First-principles data

| Compound | Space group | Case | Functional | Remark | Result | experimental value |
|---|---|---|---|---|---|---|
| PdCoMn4Mo6 | #139 | - | PET-OMat-S (machine-learned potential) | - | lowest optical phonon frequency at Γ (imaginary shown as negative) 89.88 cm-1 | - |
| Sn2CdI6 | #12 | +1% uniaxial strain along [100], other dimensions held | r²SCAN+rVV10 | - | calculated band gap Eg 1.82 eV | - |
| GeSi3 | #187 | - | PET-OMAD-S (machine-learned potential) | - | cell volume per atom 20.6 A^3/atom | - |
| TiVGe | P4/nmm | - | HSE | - | DOS near EF (about ±0.2 eV) 0.431 states/eV per atom; Voigt–Reuss–Hill shear modulus 58.17 GPa; aggregate Young's modulus Y (VRH) 156.7 GPa; C11 205.0 GPa; C12 197.3 GPa; C13 93.97 GPa | - |
| GaIn3Se3S | #8 | - | PET-MAD-S 1.6+D3(BJ) (machine-learned potential) | without LO-TO splitting | highest Γ-point phonon frequency 291 cm-1 | - |
| SnZrHfBa3O9 | #156 | - | MACE-MPA-0+D3(BJ) (machine-learned potential) | - | C44 94.89 GPa; Poisson's ratio (Hill) 0.250; polycrystalline P-wave velocity 6.194 km/s; polycrystalline transverse sound velocity 3.576 km/s; θD from elastic constants 482.6 K | - |
| Sn2CGe | #186 | -1.2% biaxial strain in the (10-10) plane | GGA-PBEsol | - | DOS near EF (about ±0.2 eV) 0.209 states/eV per atom; energy relative to the unstrained structure 2.938 meV/atom; average in-plane normal stress (+ tensile, − compressive) -1.822 GPa | - |
| InMn2AgTe4 | #121 | +1.5% biaxial strain in the (001) plane | DD-RSH-CAM | - | calculated band gap Eg 2.07 eV | - |
| In2Si2O7 | C2/m | -0.8% uniaxial strain along [010] | G0W0+BSE | - | refractive index at λ = 589 nm from the Bethe–Salpeter equation 1.842 | - |
| Na2PbHgCl6 | R3 | - | LAK | - | cell volume per atom 26.9 A^3/atom | - |
| Zn2HgMgTe2Se2 | #5 | - | GGA-PBEsol | - | polycrystalline P-wave velocity 3.574 km/s; polycrystalline transverse sound velocity 1.786 km/s; θD from elastic constants 197.3 K | - |
| PtSnHfS6 | #156 | - | HSE06+D3(BJ) | - | calculated direct gap Eg,dir 2.124 eV | - |
| SnPb2Se2Te | #164 | +4.5% biaxial strain in the (10-10) plane, other dimensions held | TM | - | calculated direct gap Eg,dir 0.406 eV | - |
| KRbSe | #216 | - | HSE | - | calculated direct gap Eg,dir 3.047 eV | - |
| Hg3K3Rb3Te2Se | #44 | - | r²SCAN | - | lattice parameter a 5.878 Å; b 17.68 Å; c 8.377 Å; volumetric mass density 4.995 g/cc; mean nearest-neighbour distance 3.528 Å; shortest bond length from Rb to its first coordination sphere 3.462 Å | - |
| YRuSi | P-6m2 | - | LDA | doubtful: it relaxed to a cell whose proportions differ from the given one's by over 8% | DOS near EF (about ±0.2 eV) 0.855 states/eV per atom; mean Fermi speed 3.203 10⁵ m/s | - |
| NiMgO2 | #141 | - | GGA-PBEsol | not the ground state; without LO-TO splitting | highest Γ-point phonon frequency 483 cm-1 | - |
| Co2LuLaSi2 | #74 | +1.2% uniaxial strain along [100] | r²SCAN | - | cell volume per atom 18.6 A^3/atom | - |
| InCuMgTe2S | #8 | - | GGA-PBEsol | - | cell volume per atom 27.4 A^3/atom | - |
| SnSr2O4 | #64 | at 5 GPa | HSE | - | maximum first-shell bond length around oxygen 2.040 Å; ΔV/V0 -3.659 % | - |
| AlGa3O4 | P1 | - | GGA-PBEsol | doubtful | hole effective mass (harmonic mean over directions) 0.737 m₀ | - |
| MgHg2S3 | Cc | +2.4% uniaxial strain along [010] | r²SCAN | - | lowest optical phonon frequency at Γ (imaginary shown as negative) 22.23 cm-1 | - |
| ScPt2In | P4/mmm | - | optB88-vdW | - | cell volume per atom 18.1 A^3/atom | - |
| PtSnS4 | #74 | - | HSE | - | calculated band gap Eg 1.63 eV | - |
| In4Ni3Co | #229 | - | MACE-MPA-0 (machine-learned potential) | without LO-TO splitting | highest Γ-point phonon frequency 192 cm-1 | - |
| Al2AuNb | #123 | -1% biaxial strain in the (100) plane | HSE | - | calculated band gap Eg 0.00 eV | - |
| GaCuPt | #194 | - | MACE-MPA-0 (machine-learned potential) | - | B0 170 GPa | - |
| Zn2AuMgSe4 | #121 | +1.2% biaxial strain in the (001) plane | GGA-PBEsol | - | calculated band gap Eg 0.00 eV | - |
| PdKRb2Cl2F4 | #87 | - | GGA-PBEsol | - | DOS near EF (about ±0.4 eV) 0.279 states/eV per atom; largest normal-mode wavenumber at the simulation cell's Brillouin-zone center 494.0 cm-1 | - |
| Be2KBO3F2 | #155 | - | r²SCAN | - | volumetric mass density 2.440 g/cc; mean nearest-neighbour distance 1.589 Å; lattice parameter a 4.426 Å; c 18.52 Å; mean bond length between the K site and its 6 nearest neighbours 2.742 Å | density 2.41 g/cm³ (single crystal), a = 4.427, c = 18.744 Å |
| GaTi5 | #65 | +1% uniaxial strain along [001] | SevenNet-0 (machine-learned potential) | doubtful: it relaxed to a cell whose proportions differ from the given one's by over 8% | cell volume per atom 16.7 A^3/atom | - |
| SnZnAg2S4 | #121 | - | r²SCAN+D3(BJ)+SOC | - | cell volume per atom 22.5 A^3/atom | - |